First-principles data

1. orthorhombic CdZn3Se3Te (space group Ima2, orthorhombic): DFT (r2SCAN) V/N 26 Å^3/atom
2. orthorhombic PbSn2Se3 (space group Immm, orthorhombic), ε_biax = +0.75% in the (001) plane: hybrid DFT (HSE06) elastic strain energy 0.199 meV/atom, ⟨σ∥⟩ (tension positive) 0.424 GPa
3. cubic TaPt (space group Pm-3m, cubic): EAM (force field) (remark: without LO-TO splitting) top zone-centre optical mode 127 cm⁻¹
4. cubic Sb2Ir2O7 (space group Fd-3m, cubic): DFT (r2SCAN) theoretical energy band gap 0.0 eV
5. Ge2As2Te5 (space group P-3m1), +1.5% uniaxial strain along [0001]: r2SCAN+rVV10 theoretical energy band gap 0.4 eV
6. cubic Sr6N2BiSb (space group Fm-3m, cubic): DFT (r2SCAN) formation energy per atom -1.1 eV atom⁻¹
7. cubic Rn (space group Im-3m, cubic), at 3 gigapascals: B1WC theoretical smallest valence-to-conduction band gap at the same k-point 5.590 eV
8. Ga7AlS8 (space group P3m1), +2% biaxial strain in the (0001) plane: HSE06+D3 perpendicular strain ε⊥ along the (0001) normal -1.038 %